Within DFT (r2SCAN), BaMg$_{6}$Zn$_{6}$ (Immm, #71) is found to have an elastic constant (C11) of 108 GPa, an elastic constant (C12) of 25.8 GPa, an elastic constant (C13) of 21.6 GPa, an elastic constant (C22) of 99.9 GPa, an elastic constant (C23) of 16.4 GPa and an elastic constant (C33) of 115 GPa.